Simulation summary

r²SCAN gives Lu-doped rocksalt AlN with 50% of the cation sites substituted (stress-free, Al₂₄Lu₂₄N₄₈ SQS supercell, one configuration) (remark: the same calculation in r2SCAN+rVV10 missed its lab check) a total energy relative to the wurtzite structure of 195.7 meV per formula unit.